| Crystal | Space group | Case | Theory | Remark | Result |
|---|---|---|---|---|---|
| an isolated pair of neutral Co and Kr atoms | - | lowest electronic state found, classical scattering by the repulsive part of the potential, Kr striking Co at rest, by laboratory energy | scalar-relativistic r2SCAN | not checked against measurements | nuclear stopping cross section at 242 eV 441 eV Å²; nuclear stopping cross section at 727 eV 830 eV Å²; nuclear stopping cross section at 2422 eV 1530 eV Å²; nuclear stopping cross section at 7266 eV 2340 eV Å² |
| perovskite-type CaTiO3 with 1 Ti atom and 2 O atoms removed from a cell of 8 formula units | - | lowest arrangement found, stress-free, space group P1, pseudocubic axes a ≤ b ≤ c | r2SCAN+rVV10 | not checked against measurements | unit-cell dimension a 3.789 angstrom; cell length b 3.796 angstrom; lattice parameter c 3.843 angstrom; cell volume per formula unit 55.28 Å^3; average cation–anion–cation bond angle between linked octahedra 154.3 deg; maximum angular distortion of the unit cell from 90° 0.2 deg |
| single gas-phase pair of neutral Co and Zn atoms | - | lowest electronic state found, relative to the separate atoms | scalar-relativistic MP2 | not checked against measurements; less sure, as one determinant describes the pair poorly | interatomic potential energy U(r) at r = 1.3 Å 22.99 eV |
| monoclinic (P21/c) ZrO2 with N on 3.12% of the anion sites and H on 3.12% of the anion sites | - | stress-free, Zr32O60N2H2 cell | r²SCAN | not checked against measurements | ⟨ε∞⟩ 4.97 |
| reaction TaCl2I(g) → TaCl2(g) + I(g) | - | - | PBE0-D3(BJ)//ωB97X-D3(BJ) | not checked against measurements; a ground state's spin is unsure | energy required to break the bond at T = 0 K 3.34 eV |
| Si–O scission in SiO2 by F⁻(aq) with NH4⁺(aq) (cluster model: Si(OH)3-OSiH3) | - | 3 further explicit waters, etchant at 1 mol/L, its parts already together, associative path | LC-ωPBE-D3(BJ)/SMD//B3LYP-D4 | this method missed its lab check; the change with temperature is unreliable | log10 of the Eyring rate constant per bond (s⁻¹) at 80 °C and 1 M preassociated etchant 1.1 |
| Pca2₁ ZrO2 with 3.12% Ca on cation sites, compensated by vacancies on 1.56% of O sites | - | stress-free, one quasi-random Zr31CaO63 cell | r2SCAN+rVV10 | - | average low-frequency dielectric constant at constant strain 25.1; εaa(0) at fixed strain, a being the long axis 21.3; static relative permittivity εr along the b axis at constant strain 26.2; static dielectric tensor component ε33 at fixed strain, with 3 along the polar axis c 27.7 |
| epitaxial Ti strained to the in-plane lattice of W(110) | - | 2 monolayers | r2SCAN+rVV10 | - | vacuum level relative to the Fermi level 4.25 eV; shortest distance between the first layer and substrate W atoms 2.78 angstrom; magnitude of the topmost atomic layer's Hirshfeld magnetic moment per atom (spin only) 1.32 μ_B; top-layer d-band centroid relative to the Fermi energy 1.44 eV |
| thermal ALD of Rh on Rh(111) from Rh(C2H4)2(acac), then O2, then H2 | - | doses: 10 Pa for 2 s then 100 Pa for 10 s then 100 Pa for 10 s, with 5 s purges, acac: acetylacetonate | a mean-field microkinetic model on rev-vdW-DF2 (worse than guessing on published processes) | this model missed its lab check; the model has no sink for the precursor's carbon, so any that stays limits growth; the precursor may go on decomposing, so the real window may end far lower; the film may be impure | ALD window lower temperature limit, 50–400 °C scan 100 °C |
| amorphous indium gallium zinc oxide with an atomic ratio of In:Ga:Zn = 3:1:2 | - | O atom (bonded to 2 In and 2 Zn; 3.70 Å from the defect) at an O vacancy holding one H (charge -1; as H on metal; the missing O was bonded to 4 In; nearest metals In at 1.9 Å, In at 2.0 Å, In at 2.3 Å, In at 2.3 Å and Ga at 3.5 Å) | LAK on r2SCAN geometries | such values missed their lab check; a learned potential made the glass; metals trap two of the electrons, and in HSE06 such forms are almost never as stable as charge +1 | C_Q(¹⁷O) 1.95 MHz |
| the gas-phase dissociative ionization e⁻ + Nb(NtBu)H3 → Nb(NtBu)H2 + H⁺ + 2 e⁻ | - | - | r2SCAN-D4//ωB97X-D3(BJ) | not checked against measurements | reaction threshold energy from thermochemistry at 0 K 16.58 eV |
| a-InGaO (In:Ga = 3:1) | - | O atom (bonded to 2 In and 1 Ga; to 2 In and 2 Ga without the defect; 3.25 Å from the defect) at an O vacancy holding two H (charge +2; as one H on metal and a hydroxyl; the missing O was bonded to 1 In and 2 Ga; nearest metals Ga at 1.7 Å, Ga at 2.2 Å, In at 2.4 Å, In at 3.2 Å and Ga at 3.4 Å) | r²SCAN | such values missed their lab check; a learned potential made the glass; includes a lasting rearrangement of the glass | C_Q(¹⁷O) 4.57 MHz; asymmetry ηQ of the quadrupole coupling tensor 0.15 |
| a-SiO2 slab with 4.1 surface OH per nm² | - | MoO2Cl2 adsorbed on a full inhibitor layer of aniline (bound by aniline + OH* → C6H6N* + H2O; 3.4 per nm²), 1.45 nm² cell | r2SCAN+rVV10 | not checked against measurements; one patch of a glass that a learned potential made; the slab has a lower form | molecular adsorption energy, E(surface + molecule) − E(surface) − E(molecule) -0.59 eV |
| aqueous cleavage of the Si-As bond of SiH2(OH)-AsH2 (a cluster model of arsenic-doped silicon) by F⁻ | - | 3 further explicit waters, etchant at 1 mol/L, associative path | LC-ωPBE-D3(BJ)/SMD//B3LYP-D4 | this method missed its lab check | free energy of the product complex with respect to the isolated reactants at 25 °C -31.6 kJ/mol |
| a-InGaZnO4 (cooling rate 3 K/ps) | - | In atom (bonded to 5 O; 3.39 Å from the defect) at an O vacancy holding one H (charge -1; as H on metal; the missing O was bonded to 3 Ga; nearest metals Ga at 1.9 Å, Ga at 2.4 Å, Ga at 2.5 Å, Ga at 2.7 Å and Zn at 3.4 Å) | r²SCAN | not checked against measurements; a learned potential made the glass; it may ionize in a larger cell; metals trap two of the electrons, and in HSE06 such forms are almost never as stable as charge +1; without the cell's charged background, about 0.2 eV higher per unit of positive charge; with the core hole its sign may differ | initial-state In 1s core-level binding energy shift relative to the In average in the defect-free film -0.09 eV; change in the atom's initial-state In 1s binding energy on introducing the defect -0.09 eV |
| hexagonal Ir3Hf5 | #193 | r2SCAN structure | r2SCAN + SOC + Boltzmann transport with a constant mean free path | the same calculation in r2SCAN missed its lab check; so anisotropic that a polycrystal's value can lie far from the mean | ordinary Hall coefficient for B ∥ a and ωcτ ≪ 1 at 295 K (RH < 0 for electrons) 0.936 ×10⁻¹⁰ m³/C; initial slope dρ_H/dB of the ordinary Hall resistivity at 295 K for B ∥ c (negative if electron-like) -16.9 ×10⁻¹⁰ m³/C; orientation-averaged normal Hall coefficient at 295 K (low field, negative for n-type conduction) -5.02 ×10⁻¹⁰ m³/C |